Within RPBE-D3//r2SCAN+rVV10, TiCp(NMe2)3 adsorbed on hydroxylated α-Al2O3(0001), with 15.3 bridging OH per nm² (molecularly adsorbed at 0.73 per nm²) (remark: not checked against measurements) is found to have an adsorption energy E_ads (negative = exothermic) of -1.06 eV.

the reaction MoBr* + H* → Mo* + HBr* on Mo(110) was studied in RPBE//rev-vdW-DF2 (remark: only an estimate, as no saddle converged; the top lies below the separated reactants or products), where its activation energy relative to the separately adsorbed reactants equals 1.86 eV.